Task: estimate the r2SCAN result for HgMgSe₂ [Pmn2₁, orthorhombic].
Answer: density 5.71 g/cm3, formation energy ΔE_cp relative to the most competing phases 16 meV per atom and cohesive energy E_c 2.66 eV atom⁻¹

Q: What does r2SCANh give for BaO₄Sm₂ [Pnma, orthorhombic]?
A: The E_f is -3.50 eV atom⁻¹.